Ge$_2$IrPd in Pmn2$_1$
functional: DFT-PBEsol
mean density of states in a window of roughly ±0.2 eV centred on E$_F$: 0.183 states/eV per atom

AuCaInMg in C2/m, (110) slab, film thickness 12.4 Å
functional: DFT (LDA)
mean density of states in a window of roughly ±0.2 eV centred on E$_F$: 0.540 states/eV per atom

Al$_4$CoRu$_3$, (100)-oriented film, ~8 Å thick ({110} of the parent cubic lattice)
functional: DFT-r2SCAN
mean density of states in a window of roughly ±0.2 eV centred on E$_F$: 0.761 states/eV per atom

Al$_3$Nb$_2$Rh in P6$_3$/mmc, (10-10) slab, film thickness 13.5 Å
functional: DFT-PBEsol
mean density of states in a window of roughly ±0.2 eV centred on E$_F$: 0.511 states/eV per atom

Co$_3$Rh$_2$Ru$_2$ in R3m, (11-20) slab, film thickness 5.2 Å
functional: DFT-r2SCAN
remark: doubtful
mean density of states in a window of roughly ±0.2 eV centred on E$_F$: 0.946 states/eV per atom
spin polarization around the Fermi energy: -35.67 %
maximum spin magnetic moment on a single atom: 2.207 μ_B

B$_4$ReU in Cmmm, (010) slab, film thickness 13.9 Å
functional: HSEsol
mean density of states in a window of roughly ±0.2 eV centred on E$_F$: 0.340 states/eV per atom

TaRu3Co2Al4 in Amm2
functional: DFT-PBEsol
mean density of states in a window of roughly ±0.2 eV centred on E$_F$: 0.378 states/eV per atom
G$_{Hill}$: 117.6 GPa
Hill-averaged Young's modulus: 298.7 GPa
Poisson's ratio (Voigt–Reuss–Hill average): 0.271
polycrystalline longitudinal elastic wave velocity v$_l$: 6.432 km/s
transverse acoustic velocity v$_T$ in polycrystalline form: 3.608 km/s

Ba2Ir2BGe2 in C2/m
functional: r2SCAN-L
mean density of states in a window of roughly ±0.2 eV centred on E$_F$: 0.364 states/eV per atom

ordered In$_{0.8}$Ga$_{0.2}$Te$_{0.6}$Se$_{0.4}$ in R-3m, (11-20) slab, film thickness 4.2 Å
functional: DFT-r2SCAN
mean density of states in a window of roughly ±0.2 eV centred on E$_F$: 0.139 states/eV per atom

Ni$_2$Si in Fm-3m, (111) slab, film thickness 6.1 Å
functional: DFT-PBEsol
mean density of states in a window of roughly ±0.2 eV centred on E$_F$: 0.315 states/eV per atom

AgPt$_4$, (101)-oriented film, slab thickness ca. 10 Å, Miller indices {531} in the underlying cubic lattice, Ni substitution at the outermost Pt positions
functional: HISS
mean density of states in a window of roughly ±0.2 eV centred on E$_F$: 0.334 states/eV per atom
spin polarization around the Fermi energy: -13.55 %
maximum spin magnetic moment on a single atom: 1.460 μ_B

Ga$_3$NPSb in Cm
functional: GAM
mean density of states in a window of roughly ±0.2 eV centred on E$_F$: 0.112 states/eV per atom